{"formula": "Y₄Zr₃O₁₂", "sg": "P1̄, #2", "case": "Zr-site Ta (Ta(Zr)) (site 2 of 2), 1 in 6", "xc": "r2SCAN", "substitution energy [eV]": 3.22}
{"formula": "K₂PbO₃", "sg": "Cmc2₁, #36", "case": "Pb-site Bi (Bi(Pb)), 1 in 6", "xc": "PET-OMat-S+D3(BJ) (machine-learned potential)", "substitution energy [eV]": -0.20}
{"formula": "MoSi₂", "sg": "Pnma, #62", "case": "Mo-site Re (Re(Mo)), 25% Re", "xc": "r2SCAN", "unit-cell edge length a [Å]": 6.088, "length of lattice vector b [Å]": 3.307, "lattice parameter c [Å]": 8.324, "average distance from the dopant site to its 9 nearest neighbors [Å]": 2.580, "lattice volume change on a per-atom basis [%]": -0.779}
{"formula": "Ca₃Mg₄Y₂", "sg": "P3̄m1, #164", "case": "(101̄0) facet, 9.5 Å film", "xc": "HISS", "work function Φ [eV]": 2.91}
{"formula": "SnSeTe", "sg": "Pnma, #62", "case": "(010) facet, 4.0 Å film", "xc": "WC", "remark": "doubtful: it includes the strain energy of another functional's geometry", "γ_surf [J/m^2]": 0.30}
{"formula": "Pt₂Cu₃Al₄", "sg": "P2/m, #10", "case": "Cu-site Pd (Pd(Cu)) (next to 5 Al, 2 Cu and 3 Pt), 1 in 12", "xc": "PBEsol", "density of states within about 0.4 eV of the Fermi energy [states/eV per atom]": 0.341}
{"formula": "Sr₃Al₂Si₂", "sg": "Immm, #71", "xc": "r2SCAN+D3(BJ)", "density of states within about 0.4 eV of the Fermi energy [states/eV per atom]": 0.286}
{"formula": "Cd4SSe2Te", "sg": "Amm2", "xc": "PET-OMAD-S (machine-learned potential)", "formation enthalpy [eV per atom]": -0.51}